First-principles data

Ta3InO9 (P21/m, #11) by DFT (r2SCAN) => conduction-band effective mass at 11° from the a axis 0.66 m₀, me* at 11° from the ab-plane normal 0.99 m₀, b-axis electron effective mass 2.4 m₀
C6H6N4O4 (Cc, #9) by r2SCAN+rVV10 => b-axis electron effective mass 2.3 m₀, me* at 15° from the ab-plane normal 5.8 m₀, conduction-band effective mass at 15° from the a axis 7.5 m₀
ScFeCu2O4 (P-3m1, #164) by r2SCAN+U => ab-plane effective electron mass 13 m₀
PbNi(SeO3)2 (Cmc21) by r2SCAN+U => b-axis electron effective mass 4.5 m₀, electron effective mass along the a axis 4.8 m₀, electron effective mass along c 5.5 m₀
Ga2MgLiBr5 (Cmc21, #36) by r2SCAN+rVV10 => electron effective mass along the a axis 0.48 m₀, electron effective mass along c 0.52 m₀, b-axis electron effective mass 5.0 m₀
K2TlNpF8 (I-4m2) by DFT (r2SCAN) => ab-plane effective electron mass 44 m₀, electron effective mass along c 10 m₀
AgV2P3O11 (C2/c, #15) by r2SCAN+U => electron effective mass along c 4.0 m₀, b-axis electron effective mass 4.9 m₀, effective mass of electrons normal to the (100) plane 30 m₀
Ga2AuCuSe4 (I-4, #82) by DFT (r2SCAN) => ab-plane effective electron mass 0.052 m₀, electron effective mass along c 0.041 m₀
Zr2HfCa3N6 (C2/m, #12) by DFT (r2SCAN) => me* at 2° from [10−1] 0.32 m₀, conduction-band effective mass normal to that direction 0.31 m₀
ErCo(CN)6·4H2O (Cmcm, #63) by r2SCAN+rVV10 => electron effective mass along c 18 m₀, b-axis electron effective mass 22 m₀, electron effective mass along the a axis 35 m₀
Mg3LaP3 (R-3, #148) by DFT (r2SCAN) => ab-plane effective electron mass 0.43 m₀, electron effective mass along c 4.2 m₀
YSrCsBr6 (P-31c, #163) by r2SCAN+rVV10 => ab-plane effective electron mass 8.2 m₀, electron effective mass along c 15 m₀
Ba6Mo3O14 (P3) by r2SCAN+U => ab-plane effective electron mass 6.9 m₀, electron effective mass along c 7.4 m₀
LaPS (Pnma, #62) by DFT (r2SCAN) => b-axis electron effective mass 0.35 m₀, electron effective mass along the a axis 0.37 m₀, electron effective mass along c 0.40 m₀
BaSnGeO5 (C2/c) by DFT (r2SCAN) => conduction-band effective mass at 2° from the a axis 0.39 m₀, conduction-band effective mass normal to that direction 0.35 m₀
Pa2BiTl3O9 (P-3m1, #164) by DFT (r2SCAN) => ab-plane effective electron mass 4.7 m₀, electron effective mass along c 32 m₀
Y3CuSe6 (P21/m) by DFT (r2SCAN) => b-axis electron effective mass 0.051 m₀, me* at 4° from [101] 3.7 m₀, me* at 9° from [10−1] 5.7 m₀
K5CoPoO2 (P4/mmm) by r2SCAN+rVV10 => ab-plane effective electron mass 0.87 m₀, electron effective mass along c 0.94 m₀
MoWSeS3 (P3m1, #156) by r2SCAN+rVV10 => ab-plane effective electron mass 0.45 m₀
VLa3O6 (Cmc21, #36) by r2SCAN+U => electron effective mass along the a axis 1.7 m₀, b-axis electron effective mass 2.3 m₀, electron effective mass along c 4.2 m₀
AlPSe (P21/m) by r2SCAN+rVV10 => b-axis electron effective mass 0.12 m₀, me* (⊥ ab) 1.2 m₀, electron effective mass along the a axis 5.2 m₀
NdRbS2 (R-3m, #166) by r2SCAN+rVV10 => ab-plane effective electron mass 0.50 m₀, electron effective mass along c 0.71 m₀
C20H18Br4Cl2I2N2O2 (P-1, #2) by r2SCAN+rVV10 => conduction-band effective mass at 12° from the a axis 4.7 m₀, effective electron mass at 14° to the b* axis 6.6 m₀, electron mass 9° off the c-axis 21 m₀
C18H12N4O4 (P-1, #2) by r2SCAN+rVV10 => electron effective mass me* (14° off the b-axis) 6.0 m₀, me* at 15° from the ab-plane normal 9.1 m₀, effective mass of conduction electrons along a direction inclined 5° to the reciprocal lattice vector a* 11 m₀